Calculated properties

a single Co adatom at an A step (with a square microfacet) of Mg(0001) was studied in transition-state theory on RPBE with r2SCAN+rVV10's prefactor (remark: the same calculation in r2SCAN+rVV10 missed its lab check on barriers; the adatom is metastable, as it's lower once it enters or rearranges the surface; the prefactor is assumed, and may be tenfold off; only a scale, as the barrier is under 3 kT), where its step-down rate per path via exchange with a step-edge atom at 25 °C equals 9.3e+11 s⁻¹, its step-down rate per path via exchange with a step-edge atom at 100 °C equals 1e+12 s⁻¹, its step-down rate per path via exchange with a step-edge atom at 250 °C equals 1.2e+12 s⁻¹ and its step-down rate per path via exchange with a step-edge atom at 400 °C equals 1.3e+12 s⁻¹. Within transition-state theory on PBEsol with r2SCAN+rVV10's prefactor, a single Mg adatom at a close-packed step of Cu(100) (remark: the same calculation in r2SCAN+rVV10 missed its lab check on barriers; the prefactor is assumed, and may be tenfold off) is found to have a step-down rate per path via exchange with a step-edge atom at 25 °C of 43 s⁻¹, a step-down rate per path via exchange with a step-edge atom at 100 °C of 6900 s⁻¹, a step-down rate per path via exchange with a step-edge atom at 250 °C of 2.3e+06 s⁻¹ and a step-down rate per path via exchange with a step-edge atom at 400 °C of 5.7e+07 s⁻¹. Within transition-state theory on r2SCAN+rVV10 with PBEsol's prefactor, a single Zr adatom at an A step (with a square microfacet) of Hf(0001) (remark: this method missed its lab check on barriers; the slab's magnetism may be an artefact; the prefactor is assumed, and may be tenfold off) is found to have a step-down rate per path via exchange with a step-edge atom at 25 °C of 9.5 s⁻¹, a step-down rate per path via exchange with a step-edge atom at 100 °C of 2000 s⁻¹, a step-down rate per path via exchange with a step-edge atom at 250 °C of 860000 s⁻¹ and a step-down rate per path via exchange with a step-edge atom at 400 °C of 2.5e+07 s⁻¹. Within transition-state theory on r2SCAN+rVV10 with PBEsol's prefactor, a single Hf adatom at an A step (with a square microfacet) of Ru(0001) (remark: this method missed its lab check on barriers; the slab's magnetism may be an artefact; the prefactor is assumed, and may be tenfold off) is found to have a step-down rate per path via exchange with a step-edge atom at 25 °C of 1.1e+06 s⁻¹, a step-down rate per path via exchange with a step-edge atom at 100 °C of 1.9e+07 s⁻¹, a step-down rate per path via exchange with a step-edge atom at 250 °C of 5e+08 s⁻¹ and a step-down rate per path via exchange with a step-edge atom at 400 °C of 3.1e+09 s⁻¹.